Computed values

When Ca3SbP (Pmmn) is calculated with r2SCAN+rVV10, the bulk modulus is 46 GPa.
When C₁₃H₁₆N₄O₂ (No. 18) is calculated with r2SCAN+rVV10, the effective mass of electrons is 4.60 m₀.
When YNbAl (P4/nmm) is calculated with r2SCAN, the ε″ (interband, 3 eV) is 14 and the ε″ (interband, 5 eV) is 5.8.
When C₁₂H₁₁FeNO₅S (No. 2) is calculated with r2SCAN+rVV10, the ⟨V_Bader⟩(N) is 11.5 Å^3, the ⟨V_Bader⟩(H) is 5.9 Å^3, the ⟨V_Bader⟩(Fe) is 8.3 Å^3, the ⟨V_Bader⟩(C) is 9.3 Å^3, the ⟨V_Bader⟩(O) is 16.8 Å^3 and the ⟨V_Bader⟩(S) is 27.7 Å^3.